1. lanthanum yttrium gallium germanide LaYGaGe [C2, no. 5]: GGA-PBEsol volume 25 Å³/atom
2. Ge1 O8 Pb1 Zn4 [F-43m, no. 216]: GGA-PBEsol shear modulus (Hill average) 42.94 GPa, Young's modulus (Hill average) 118.3 GPa, elastic constant C11 196.4 GPa, elastic constant C12 144.0 GPa, elastic constant C44 59.76 GPa, Poisson's ratio (Hill average) 0.378